Simulation summary

## PtSbS (space group No. 198)
DFT (r2SCAN) results
density of states at the Fermi energy: 0.42 per eV per atom

## CaIr<sub>3</sub>B<sub>2</sub> (space group No. 191)
DFT (r2SCAN) results
density of states at the Fermi energy: 0.16 per eV per atom

## La6SbAs3Se2 (space group C2/m)
r2SCAN+rVV10 results
density of states at the Fermi energy: 0.32 per eV per atom

## Ti<sub>3</sub>Pd<sub>2</sub>In<sub>2</sub> (space group No. 166)
DFT (r2SCAN) results
density of states at the Fermi energy: 0.41 per eV per atom